1. SnTiMg₂Cu₄S₂Te₆ in Cm, #8: DFT (LDA) (remark: doubtful: it includes the strain energy of another functional's geometry) alloy formation enthalpy from the Cm parent compounds Cu₂MgSnSTe₃ and Cu₂MgTiSTe₃ 2.664 meV per atom